First-principles data

Q: What does PET-MAD-S 1.6 (machine-learned potential) give for Pd4Pt4Si [Cm] (remark: doubtful: the cell and its end members may not have kept one structure)?
A: The Pd8Si–Pt8Si mixing energy (I4/mmm endmembers as reference) is -38.24 meV per atom.